DFT results

Within DFT (PBEsol), the band of the bend of SiH bonded to Ge and two Si (2 modes per cell) at the reacting site before the step Si2H6(g) → Si2H5* + H* (at two bonded surface atoms (bare Ge and bare Ge)) on otherwise H-covered Si(110) (1.3 nm² cell) is found to have a harmonic wavenumber (intensity-weighted mean) of 583 cm-1.
Within DFT (PBEsol), the band of the Si-O stretch of OH bonded to Si (mixed with the motion of the slab's own bonds; the lower in wavenumber of 2 such; one mode per cell) at the reacting site after the step O-H* + HfCl4 → O-HfCl3* + HCl on α-cristobalite SiO2(101) with 4.9 single silanols per nm² (1.6 nm² cell) (remark: such values missed their lab check in r2SCAN+rVV10; the product may have lower forms) is found to have a harmonic wavenumber of 911 cm-1.